With evGW@r2SCAN, we obtain for GaPSe4 in P-42c a computed widest gap near the Fermi level of 2.835 eV and a computed gap between filled and empty levels of 2.835 eV. With HSE06+SOC, we obtain for ordered Mg₀.₅Cd₀.₅Te in Pmc2₁, No. 26 a computed widest gap near the Fermi level of 2.124 eV and a computed gap between filled and empty levels of 2.124 eV. With MS-B86bl, we obtain for As₆TaW₅ in Amm2, No. 38 a density of states within about 0.4 eV of the Fermi level of 0.546 states/eV per atom. With r2SCAN, we obtain for copper replacing tungsten (CuW) (next to 8 W) in FeW₃ in Fm3̄m, No. 225 (1 out of 24) a lattice constant a of 6.192 Å, a mean distance from the doped site to its 8 nearest neighbours of 2.657 Å and a change in volume per atom of -1.174 %.